Within r²SCAN+D3(BJ), Sc$_{3}$H$_{2}$FBr$_{3}$I$_{3}$ (Cm, #8) is found to have an energy of formation of -1.9 eV/atom.
In$_{3}$AlGaSb$_{5}$ (Cm, #8) was studied in BEEF-vdW, where its energy of formation equals -0.1 eV/atom.
CaPdTe (P-6m2) was studied in RPA@r²SCAN (remark: doubtful: it includes the strain energy of another functional's geometry), where its energy of formation equals -1.1 eV/atom.
In$_{3}$GaPSb$_{3}$ (Amm2, #38) was studied in HSE06, where its energy of formation equals -0.2 eV/atom.
MgCN2 (R-3m) was studied in RPA@r²SCAN, where its energy of formation equals -0.7 eV/atom. Experimentally, MgCN2 (R-3m) has a formation enthalpy of -60.3 kcal/mol (298 K).
ordered Ba$_{0.5}$Sr$_{0.5}$Zn$_{2}$ (Immm, #71) was studied in r2SCAN, where its energy of formation equals -0.2 eV/atom.
B$_{3}$PAsSb (P3m1, #156) was studied in HSE06 (remark: doubtful: it includes the strain energy of another functional's geometry), where its energy of formation equals 0.0 eV/atom.
LaZr$_{2}$Zn (P4/mmm, #123) was studied in r2SCAN, where its energy of formation equals 0.0 eV/atom.
K$_{2}$SeO$_{3}$ (P$\bar{3}$m1, #164) was studied in OFR2, where its energy of formation equals -1.5 eV/atom. Measurements on K2SeO3 (phase not stated) find a formation enthalpy of -979.5 kJ/mol, or -1.692 eV/atom (298 K).
Within OFR2, BaP (P-6m2) is found to have an energy of formation of -1.1 eV/atom.
Within r²SCAN+D3(BJ), LuTiNO2 (I212121) is found to have an energy of formation of -3.0 eV/atom.
MgZnPt$_{2}$O$_{6}$ (R3, #146) was studied in PBEsol, where its energy of formation equals -1.2 eV/atom.
Ta$_{2}$ZrGe$_{6}$ (C222, #21) was studied in HSE06, where its energy of formation equals -0.4 eV/atom.
Ag$_{2}$CuMg (Pmm2, #25) was studied in LDA, where its energy of formation equals -0.1 eV/atom.
Within SCAN+rVV10, Sn$_{6}$As$_{5}$P (Cm, #8) is found to have an energy of formation of 0.0 eV/atom.
Pb$_{3}$CdTe$_{4}$ (C2/m, #12) was studied in optB86b-vdW (remark: doubtful: it includes the strain energy of another functional's geometry), where its energy of formation equals -0.4 eV/atom.
TiPt$_{5}$ (Cmmm, #65) was studied in SevenNet-0 (machine-learned potential), where its energy of formation equals -0.6 eV/atom.
Within optB86b-vdW, Mg$_{2}$NbPd$_{3}$ (P4/mmm, #123) is found to have an energy of formation of -0.6 eV/atom.
Ga$_{2}$Si$_{2}$O$_{7}$ (Fd$\bar{3}$m, #227) was studied in r2SCAN, where its energy of formation equals -2.4 eV/atom.
Within rSCAN, ordered NiSe$_{0.25}$Te$_{0.75}$ (R3m, #160) (remark: doubtful: it includes the strain energy of another functional's geometry) is found to have an energy of formation of -0.1 eV/atom.
Within HSE06, La$_{2}$Zn$_{3}$Al (Cm, #8) is found to have an energy of formation of -0.4 eV/atom.
Within N12, FePdPt2 (P4/mmm) is found to have an energy of formation of -0.1 eV/atom.
LaPt2As2 (I4/mmm) was studied in AM05, where its energy of formation equals -0.9 eV/atom.
Within HSE06, W2Ti4C5Si (P3m1) (remark: doubtful: it includes the strain energy of another functional's geometry) is found to have an energy of formation of -0.3 eV/atom.